With r2SCAN shifted to the HSE06 gap, we obtain for Zn(H2PO2)2·H2O (P21/c) a refractive index at 589 nm (along b) of 1.61, a refractive index at 589 nm (along c) of 1.61 and a refractive index at 589 nm (perpendicular to the bc plane) of 1.63.
With r2SCAN shifted to the HSE06 gap, we obtain for Pb2TiO(AsO4)2 (P21/c) a refractive index at 589 nm (along b) of 2.13, a refractive index at 589 nm (at 9° from a) of 2.14 and a refractive index at 589 nm (nearly perpendicular to the ab plane) of 2.18.
Calculations on Na2UO2Cl4 (C2/m) with r2SCAN+rVV10 shifted to the HSE06 gap yield a refractive index at 589 nm (at 20° from a) of 1.60, a refractive index at 589 nm (along b) of 1.63 and a refractive index at 589 nm (at 36° from c) of 1.66.
Calculations on Ba2ThPoO6 (R-3) with r2SCAN shifted to the HSE06 gap yield a refractive index at 589 nm (across c) of 2.22 and a refractive index at 589 nm (along c) of 2.19.
Calculations on CsRbPbCl4 (I4mm) with r2SCAN shifted to the HSE06 gap + spin-orbit coupling yield a refractive index at 589 nm (across c) of 1.97 and a refractive index at 589 nm (along c) of 1.82.
With r2SCAN+rVV10 shifted to the HSE06 gap, we obtain for K2Y2PuS6 (C2/m) a refractive index at 589 nm (nearly perpendicular to the ab plane) of 2.09, a refractive index at 589 nm (at 27° from a) of 2.36 and a refractive index at 589 nm (at 27° from b) of 2.49.
Calculations on BaCo2O4 (Pmmn) with r2SCAN+U shifted to the HSE06 gap yield a refractive index at 589 nm (along a) of 2.32, a refractive index at 589 nm (along b) of 2.22 and a refractive index at 589 nm (along c) of 2.34.
With r2SCAN shifted to the HSE06 gap, we obtain for Ca4MgAl2Si3O14 (P1) a refractive index at 589 nm (at 30° from b) of 1.65, a refractive index at 589 nm (at 32° from c) of 1.66 and a refractive index at 589 nm (nearly perpendicular to the bc plane) of 1.66.
With r2SCAN shifted to the HSE06 gap, we obtain for Cs2RuF6 (I4/mmm) a refractive index at 589 nm (across c) of 1.55 and a refractive index at 589 nm (along c) of 1.57.
Calculations on SrCa2(TeO3)3 (P21) with r2SCAN shifted to the HSE06 gap yield a refractive index at 589 nm (at 33° from a) of 1.83, a refractive index at 589 nm (at 13° from c) of 1.88 and a refractive index at 589 nm (along b) of 1.91.
Calculations on Tl2PbPu3O12 (C2) with r2SCAN shifted to the HSE06 gap yield a refractive index at 589 nm (at 24° from c) of 2.44, a refractive index at 589 nm (along b) of 2.50 and a refractive index at 589 nm (at 51° from a) of 2.60.
With r2SCAN+rVV10 shifted to the HSE06 gap, we obtain for Bi(AsF6)F2 (P21/m) a refractive index at 589 nm (at 20° from c) of 1.59, a refractive index at 589 nm (at 39° from a) of 1.60 and a refractive index at 589 nm (along b) of 1.62.
With r2SCAN shifted to the HSE06 gap + spin-orbit coupling, we obtain for LiTl3Te2S6 (C2/m) a refractive index at 589 nm (at 15° from a) of 4.64, a refractive index at 589 nm (along b) of 4.93 and a refractive index at 589 nm (at 31° from c) of 4.99.
With r2SCAN shifted to the HSE06 gap, we obtain for Mg2NbNi3Sb3 (Cc) a refractive index at 589 nm (at 22° from a) of 4.12, a refractive index at 589 nm (along b) of 4.40 and a refractive index at 589 nm (at 41° from c) of 4.67.
Calculations on ScCr2VO6 (R3) with r2SCAN+U shifted to the HSE06 gap yield a refractive index at 589 nm (across c) of 2.27 and a refractive index at 589 nm (along c) of 2.25.
Calculations on CsGaThS4 (P21/m) with r2SCAN+rVV10 shifted to the HSE06 gap yield a refractive index at 589 nm (nearly perpendicular to the ab plane) of 2.31, a refractive index at 589 nm (along b) of 2.40 and a refractive index at 589 nm (at 7° from a) of 2.44.